First-principles data

We ran MACE-MPA-0 (machine-learned potential) on monoclinic ordered Mg0.25Cd0.25Zn0.5O (C2, #5) (C2 order) and found that its formation energy from the elements is -1.73 eV per atom.

We ran PBEsol on CoTiF6 (Fm-3m) (remark: not the ground state; without LO-TO splitting) and found that its maximum zone-center phonon frequency (no LO-TO splitting) is 626 1/cm.

We ran HSE06@PBE on PbZrO3 (Amm2) (-3% biaxial strain in the (100) plane) and found that its calculated smallest direct gap is 3.720 eV.

We ran SevenNet-0 (machine-learned potential) on monoclinic PtCuAl2 (Cm, #8) and found that its lowest zone-centre optic mode frequency (negative when imaginary) is 95.08 1/cm.

We ran PBEsol on orthorhombic Fe2CoMn (Cmcm, #63) and found that its mean atomic volume is 9.9 Å^3/atom.

We ran PBE on Ti3Sn (Cmcm) and found that its D(E) averaged from about 0.2 eV below to about 0.2 eV above E_F is 0.954 states/eV per atom.

When tetragonal Sr2PbTiO6 (P4mm, #99) is calculated with SevenNet-l3i5 (machine-learned potential), the polycrystalline shear modulus in the Voigt-Reuss-Hill approximation is 29.37 GPa, the VRH Young's modulus is 75.29 GPa, the energy difference ΔE with respect to the P4/mmm phase is -24.35 meV/atom, the Voigt-Reuss-Hill Poisson ratio ν_VRH is 0.282, the longitudinal sound velocity v_l (polycrystalline) is 4.082 km s⁻¹ and the transverse elastic wave velocity in the polycrystal is 2.250 km s⁻¹.

When Nb3P (I-42m) is calculated with r2SCAN, the formation energy from the elements is -0.68 eV per atom.